Computed values

Crystal & System & Method & Remark & Result \\
\hline
bare (110) face of GaAs & surface Ga atom (bonded to 2 As, and to F and N of the adsorbate; 0.2 Å below the adsorbate-free surface's top heavy atom) beside reacted NF3 (split into FN (on As and Ga) and 2 × F (on Ga)), 0.74 nm⁻² coverage & r2SCAN ΔSCF on r2SCAN+rVV10 geometries & its lab check passed, but had no case like this; other products may be lower & core-level Ga 2p3/2 binding-energy shift (relative to the substrate's own line) -0.07 eV; initial-state part of the Ga 2p3/2 shift (relative to the substrate's own line) -0.73 eV; final-state (screening) part of the Ga 2p3/2 shift (relative to the substrate's own line) 0.66 eV \\
hydroxylated β-Ga2O3(010), with 5.8 terminal OH and 5.8 bridging OH per nm² & surface Ga atom (bonded to 4 O, and to S of the adsorbate; 1.9 Å below the adsorbate-free surface's top heavy atom) beside the adsorbed product of the step OH* + H2S → SH* + H2O, coverage 0.73 per nm² & r2SCAN ΔSCF on r2SCAN+rVV10 geometries & its lab check passed, but had no case like this; the product may have lower forms & core-level Ga 2p3/2 binding-energy shift (relative to the substrate's own line) 0.08 eV; initial-state part of the Ga 2p3/2 shift (relative to the substrate's own line) 0.21 eV; final-state (screening) part of the Ga 2p3/2 shift (relative to the substrate's own line) -0.13 eV \\
bare (10-10) face of GaN & surface Ga atom (bonded to 3 N, and to Cl of the adsorbate; 0.1 Å below the adsorbate-free surface's top heavy atom) beside intact adsorbed SiMe3Cl, 1.01 nm⁻² coverage & PBEsol ΔSCF on r2SCAN+rVV10 geometries & its lab check passed, but had no case like this; at best metastable, as a reacted form is lower & core-level Ga 2p3/2 binding-energy shift (relative to the substrate's own line) 0.52 eV \\
bare In0.5Ga0.5As(110) & surface Ga atom (bonded to 3 As, and to Cl of the adsorbate; 0.4 Å below the adsorbate-free surface's top heavy atom) beside reacted SiCl4 (split into Cl3Si (on As) and Cl (on Ga)), coverage 0.69 per nm² & r2SCAN ΔSCF on r2SCAN+rVV10 geometries & its lab check passed, but had no case like this; the alloy is an ordered stand-in; other products may be lower & core-level Ga 2p3/2 binding-energy shift (relative to the substrate's own line) 0.13 eV; initial-state part of the Ga 2p3/2 shift (relative to the substrate's own line) -0.21 eV; final-state (screening) part of the Ga 2p3/2 shift (relative to the substrate's own line) 0.34 eV \\